Calculated properties

zinc blende CdSe(110) slab (F$\bar{4}$3m, cubic), 6.6 Å film
functional: DFT-PBEsol
computed bandgap: 1.45 eV
measured: bulk CdSe (zincblende, F-43m): band gap 1.7 eV (300 K)

GaAlN$_2$ (R3m, rhombohedral), Cd$_\text{Al}$, 1 in 7
functional: DFT-PBE
remark: doubtful: it includes the strain energy of another functional's geometry
substitution energy E$_{sub}$: 5.33 eV

In6Se5S (Cm)
functional: SevenNet-0+D3(BJ) (machine-learned potential)
frequency of the lowest Γ-point optical mode (negative values denote imaginary frequencies): 23.40 cm^-1

AlGa$_3$Te$_2$SeS, two-dimensional (2D) nanosheet
functional: DFT-PBEsol
computed bandgap: 0.76 eV

Ti$_2$CN(11$\bar{2}$0) slab (R$\bar{3}$m, rhombohedral), 9.1 Å film
functional: WC
near-Fermi-level density of states (DOS, window half-width ≈ 0.2 eV): 0.465 states/eV per atom

TiNb$_3$Al$_2$C$_2$ (P3m1, trigonal), B$_\text{C}$ (next to 3 Nb and 3 Ti), 1 in 8
functional: DFT-PBE
a-axis length: 3.108 Å
length of lattice vector c: 13.92 Å
average bond length at the dopant site (6 nearest neighbors): 2.194 Å
ΔV/V (per-atom volumes): 0.710 %

anti-bixbyite Be$_3$P$_2$
functional: DFT (LDA)
remark: doubtful: it includes the strain energy of another functional's geometry
heat of formation: -0.25 eV/atom

YScGaN$_3$ (P3m1, trigonal), Pb$_\text{Sc}$, 1 in 4
functional: DFT-PBEsol
computed energy of the lowest unoccupied state relative to the highest occupied state: 0.000 eV

FeAlF$_5$(100) slab (Immm, orthorhombic), 5.4 Å film
functional: DFT-PBEsol
electron work function: 4.43 eV

alpha′-CoFe(110) slab, 11.9 Å film
functional: MEAM (force field)
surface formation energy: 2.47 J/m^2

rock-salt CaTe (Fm-3m), (110) surface, 4.5 Å film
functional: DFT-PBEsol
ionisation energy: 4.81 eV

Sc$_7$Cl$_{10}$ (C2/m, monoclinic), P$_\text{Cl}$ (site 2 of 5), 1 in 20
functional: DFT-r2SCAN
remark: doubtful: it includes the strain energy of another functional's geometry
substitution energy E$_{sub}$: 2.74 eV

Nb$_2$SSe$_3$ (P3m1, trigonal), V$_\text{Se}^{0}$ (site 3 of 3), 24-atom cell, from the pure elements
functional: PBE+D3(BJ)
energy of formation: 2.39 eV

In$_3$GaSbN$_3$ (Pm, monoclinic)
functional: PET-OMat-S (machine-learned potential)
remark: doubtful: the cell and its end members may not have kept one structure
enthalpy of mixing ΔH$_{mix}$ from the Pm end members In$_3$GaN$_4$ and In$_3$GaSb$_4$: 177.7 meV/atom

SiGe$_3$N$_4$O$_2$ (P1, triclinic)
functional: MACE-MPA-0+D3(BJ) (machine-learned potential)
compression modulus: 90 GPa

InAlSb2 (R3m), (11-20) surface, 8.9 Å film
functional: SevenNet-0 (machine-learned potential)
surface formation energy: 0.36 J/m^2

VW2N3 (Amm2), (010) surface, 4.3 Å film
functional: r2SCAN+SOC
remark: doubtful: it includes the strain energy of another functional's geometry
surface formation energy: 2.57 J/m^2

ZrWC2 (P-6m2), (11-20) surface, 9.1 Å film
functional: DFT-PBEsol
electron work function: 3.42 eV

GeSi$_5$N$_8$ (I$\bar{4}$, tetragonal), V$_\text{N}^{0}$ (next to 1 Ge and 2 Si), 28-atom cell
functional: DFT-PBE
total magnetization of the cell: 1 Bohr magnetons
largest single-site spin moment (m$_{max}$): 0.074 Bohr magnetons

CoTi(110) slab (Pm$\bar{3}$m, cubic), 4.2 Å film
functional: DFT-PBE
remark: doubtful: it includes the strain energy of another functional's geometry
surface formation energy: 1.80 J/m^2

Y$_4$SbAsS$_3$ (P$\bar{6}$m2, hexagonal)
functional: revPBE
remark: doubtful: it includes the strain energy of another functional's geometry
enthalpy of mixing ΔH$_{mix}$ from the P$\bar{6}$m2 end members Y$_4$As$_2$S$_3$ and Y$_4$Sb$_2$S$_3$: 19.70 meV/atom

HfTi$_3$Si$_4$ (Pm, monoclinic)
functional: DFT-r2SCAN
near-Fermi-level density of states (DOS, window half-width ≈ 0.4 eV): 0.352 states/eV per atom

LiAlH$_4$ (P$\bar{4}$3m, cubic), Cd$_\text{Al}$, 1 in 8
functional: DFT-PBEsol
a-axis length: 4.043 Å
average bond length at the dopant site (4 nearest neighbors): 1.798 Å
ΔV/V (per-atom volumes): 1.155 %

4H-SiC (P63mc), neutral C interstitial, 72-atom cell
functional: DFT-PBEsol
remark: doubtful: the moment doesn't fit the electron count, so bands are partly filled on this k-mesh
total magnetization of the cell: 0.667 Bohr magnetons
largest single-site spin moment (m$_{max}$): 0.110 Bohr magnetons